Calculated properties

r2SCAN+rVV10 predicts that the reaction Mo(C6H6)2 → C12H11Mo* + H* (by C-H scission) at a full inhibitor layer of acetic acid (bound by AcOH → C2H3O2* + ½ H2; 7.4 per nm²), less one molecule per cell, on pristine W(110) (1.48 nm² of surface per supercell) (remark: a spectator ligand has slipped on or left its metal) has a transition-state Bader charge of the reacting W atom of 0.21 e, a transition-state Bader charge of the reacting C atom of -0.25 e and a transition-state Bader charge of the reacting H atom of -0.26 e.